First-principles data

We ran r2SCAN meta-GGA on Nb3Ti (Fm-3m) and found that its volume is 17.8 Å³ per atom.

When Cs2I4O11 (P21) is calculated with HSE06 hybrid DFT, the computed least direct gap is 4.40 eV, the computed band gap with spin-orbit coupling is 4.33 eV, the density is 4.72 g/cm³ and the energy above competing phases is 6 meV/atom.